DFT results

- Fe(OH)F2 (I41/amd): r2SCAN+U net magnetization 0.00 μ_B/atom
- LiScTiO4 (Imma, no. 74): r2SCAN net magnetization 0.00 μ_B/atom
- AcPtAl (P2_13, no. 198): r2SCAN net magnetization 0.00 μ_B/atom
- Tl2CuCoFeS4 (P4_222, no. 93): HSE06+D3 net magnetization 0.00 μ_B/atom
- SiC2F5 (C2/m, no. 12): r2SCAN+rVV10 net magnetization 0.00 μ_B/atom
- NdZrAs (P4/nmm, no. 129): r2SCAN+rVV10 (remark: 4f moments left out) net magnetization 0.17 μ_B/atom
- Hg4Bi5 (R-3m, no. 166): r2SCAN net magnetization 0.00 μ_B/atom
- Be4OF6 (R3, no. 146): PBE net magnetization 0.00 μ_B/atom